[transition-state theory on r²SCAN+rVV10 (no better than guessing on published processes)] pristine Mo(110) compared with an amorphous Si3N4 surface carrying 4.3 NH2 and 4.3 NH groups per nm², initial uptake of Mo(CO)6 after the inhibitor pivalic acid (100 Pa; a layer with a one-molecule gap in each cell wherever it stays), precursor partial pressure 10 Pa (remark: this method missed its lab check on sticking probabilities; first steps on ideal surfaces, not a film's selectivity; one patch of a glass that a learned potential made; the slab has a lower form; this approach missed its lab check on selectivity; uptake on Mo(110) is rough): log10 of the ratio of the uptake rate on Mo(110) to that on Si3N4 at 150 °C = 14.5, log10 of the ratio of the uptake rate on Mo(110) to that on Si3N4 at 250 °C = 12.5, log10 of the ratio of the uptake rate on Mo(110) to that on Si3N4 at 350 °C = 11.1